Calculated properties

Task: estimate the r2SCAN+rVV10 result for Pb5S2Br6 in C2/m.
Answer: distance between the nearest lead and sulfur atoms 2.71 Å and distance between the nearest lead and bromine atoms 3.00 Å

Task: estimate the r2SCAN+rVV10 result for Ba$_2$HBr$_2$F in P$\bar{4}$m2.
Answer: electron band mass 0.56 m₀

Task: estimate the r²SCAN result for Ba$_2$Zn$_3$Al in Cm.
Answer: Drude plasma energy ħΩ_p 3.10 eV, Fermi-surface rms average of v$_F$ 3.80 ×10⁵ m/s, electrical resistivity times electron MFP 22.8 ×10⁻¹⁶ Ω m², smallest intraband plasma frequency 2.38 eV, maximum plasma frequency 3.50 eV and resistivity–mean free path product along the best axis 19.0 ×10⁻¹⁶ Ω m²

Q: What does r2SCAN+rVV10 give for La4As2TeS in Imma?
A: The unscreened plasma energy of the conduction electrons is 3.50 eV, the minimum unscreened plasma energy over polarizations is 3.43 eV, the lowest plasmon excitation energy is 1.43 eV, the optical transparency window width ΔE above the plasmon is 0.42 eV, the solar energy absorption of an opaque layer is 60 % and the visible light transmittance of a 10 nm film is 62 %.

Task: estimate the r²SCAN result for CuAu$_6$Zn$_2$ in C2/m.
Answer: Zn quadrupolar coupling constant C$_Q$ (absolute value) 2.82 MHz and highest Zn NQR frequency 0.822 MHz

Q: What does r²SCAN give for Y$_3$Pd$_8$Ag in R3m?
A: The CIE L* is 80, the a* is -4, the b* value is 1 and the C*$_{ab}$ is 4.

Task: estimate the r2SCAN+rVV10 shifted to the HSE06 gap result for strontium perrhenate in P$\bar{3}$m1.
Answer: direct absorption edge (α = 1 μm⁻¹) 5.51 eV, theoretical offset of the absorption onset above the band gap 0.00 eV, direct absorption edge (α = 10 μm⁻¹) 5.65 eV, absorption coefficient at 589 nm from direct transitions 0.00 per μm and η$_{max}$ of an ideal 0.5 μm thick solar cell (direct transitions only) 0.0 %

Task: estimate the r2SCAN+rVV10 result for Ag$_2$HgSn$_2$Br$_6$ in P$\bar{1}$.
Answer: distance between the nearest silver and bromine atoms 2.63 Å, distance between the nearest tin and bromine atoms 2.73 Å and distance between the nearest silver and mercury atoms 2.91 Å

Task: estimate the r²SCAN result for CaRuRhSi$_2$ in I$\bar{4}$m2.
Answer: theoretical bandgap energy 0.00 eV

Task: estimate the r2SCAN+rVV10 result for C16H14N2O6S2 in P21/c.
Answer: V$_{zz}$ at the N nucleus -8.07 ×10²¹ V/m², N quadrupolar asymmetry parameter η$_Q$ 0.41, N quadrupolar coupling constant C$_Q$ (absolute value) 3.99 MHz, highest N NQR frequency 3.39 MHz, V$_{zz}$ at the S nucleus 6.29 ×10²¹ V/m² and S quadrupolar asymmetry parameter η$_Q$ 0.16

Task: estimate the r²SCAN result for Ca$_3$Zn$_2$In$_9$ in Immm.
Answer: unscreened plasma energy of the conduction electrons 4.54 eV, minimum unscreened plasma energy over polarizations 4.35 eV, lowest plasmon excitation energy 11.41 eV, plasmonic quality factor −ε$_1$/ε$_2$ at 633 nm 0.36, solar energy absorption of an opaque layer 30 % and visible light transmittance of a 10 nm film 15 %

Task: estimate the r2SCAN+rVV10 shifted to the HSE06 gap result for SiAsTe$_3$ in R$\bar{3}$.
Answer: long-wavelength refractive index 4.32, ε$_∞$ 18.7, index of refraction at 589 nm 5.28, long-wavelength birefringence 0.593, Δn at 589 nm 0.447 and direct absorption edge (α = 1 μm⁻¹) 1.29 eV